Calculated properties

formula  system  theory  remark  result
the reaction IrCp(CO)2* → Ir(CO)2* + (Cp)* on Ir(111) precovered with 1.9 (Cp) per nm²  1.61 nm² cell  harmonic transition-state theory on rev-vdW-DF2  this method missed its lab check on clean surfaces' barriers; an adsorbate's ring lies on the surface, and has nearly left its metal; the layer has a lower arrangement that the search missed; may be too fast, as any rise to the separated fragments isn't counted  base-10 logarithm of the forward reaction rate constant in s⁻¹ at 200 °C 7.5; base-10 logarithm of the forward reaction rate constant in s⁻¹ at 300 °C 8.7; base-10 logarithm of the forward reaction rate constant in s⁻¹ at 400 °C 9.5
reaction CH3CH2OH* → CH3CH2O* + H* on Ru(0001) precovered with 2.9 TMM per nm²  1.02 nm² cell, tmm: trimethylenemethane  harmonic transition-state theory on RPBE//rev-vdW-DF2  -  base-10 logarithm of the forward reaction rate constant in s⁻¹ at 200 °C -4.0; base-10 logarithm of the forward reaction rate constant in s⁻¹ at 300 °C -1.3; base-10 logarithm of the forward reaction rate constant in s⁻¹ at 400 °C 0.6; log₁₀(k_−1/s⁻¹), reverse step, per site with θ = 1 for each reacting adsorbate, T = 300 °C 6.1; log10 of the reactive sticking probability at 300 °C, assuming no blocking by the layer -17.9
cyclo[CCH2CH2CHCHCH2CHCH](ads) + O(ads) → cyclo[CCH2CH2CHCCH2CHCH](ads) + OH(ads) on Rh(100)  -  harmonic transition-state theory on RPBE//rev-vdW-DF2  -  log10 of the forward rate constant in s⁻¹ at 200 °C, per site at unit coverages 0.9; log10 of the forward rate constant in s⁻¹ at 300 °C, per site at unit coverages 3.0; log10 of the forward rate constant in s⁻¹ at 400 °C, per site at unit coverages 4.5; log₁₀(k_−1/s⁻¹), reverse step, per site with θ = 1 for each reacting adsorbate, T = 300 °C 0.5
MoF5* → MoF4* + F* on Mo(110) precovered with 10.7 NH/nm²  periodic surface cell of 1.12 square nanometres  harmonic transition-state theory on optB88-vdW//rev-vdW-DF2  the same calculation in rev-vdW-DF2 missed its lab check on clean surfaces' barriers; the layer rearranges into a higher form than its reference, and a lower one may exist; an adsorbed state may be short-lived; it may split as it lands; the barrier may be too high, as the path starts above the reactants' lowest state; the saddle has no imaginary mode on a rigid slab; may be too fast, as any rise to the separated fragments isn't counted  base-10 logarithm of the forward reaction rate constant in s⁻¹ at 200 °C 6.8; base-10 logarithm of the forward reaction rate constant in s⁻¹ at 300 °C 7.9; base-10 logarithm of the forward reaction rate constant in s⁻¹ at 400 °C 8.7